Computed values

At the PBEsol, harmonic level, orthorhombic lead niobium oxide (PbNb2O6) (Pbcn, no. 60) shows a lowest Γ-point optical phonon frequency (PBEsol, negative if imaginary) of 43 cm⁻¹, a highest zone-centre vibrational frequency in PBEsol neglecting LO–TO splitting of 843 cm⁻¹, a PBEsol frequency of the softest cell-doubling mode (negative values denote imaginary modes) of 25 cm⁻¹, a largest imaginary phonon frequency from PBEsol (shown as negative, 0 if none) of 0 cm⁻¹, an ω_max (PBEsol phonons) of 853 cm⁻¹ and a PBEsol mean phonon frequency ⟨ω⟩ of 333 cm⁻¹.
According to PBEsol, harmonic, rhombohedral Hf2CN (R-3m, no. 166) has a lowest Γ-point optical phonon frequency (PBEsol, negative if imaginary) of 126 cm⁻¹, a highest zone-centre vibrational frequency in PBEsol neglecting LO–TO splitting of 660 cm⁻¹, a PBEsol frequency of the softest cell-doubling mode (negative values denote imaginary modes) of 89 cm⁻¹, a largest imaginary phonon frequency from PBEsol (shown as negative, 0 if none) of 0 cm⁻¹, an ω_max (PBEsol phonons) of 673 cm⁻¹ and a PBEsol mean phonon frequency ⟨ω⟩ of 346 cm⁻¹.